Formula	Space group	Theory	Result
double perovskite Ba2MgWO6	Fm-3m	DFT-r2SCAN	electron self-trapping energy 0.34 eV; separation between the self-trapped electron level and the bottom of the conduction band 1.24 eV
KRh4Zn2As2	P4/mmm	DFT-r2SCAN	average volume per atom 17.7 A^3/atom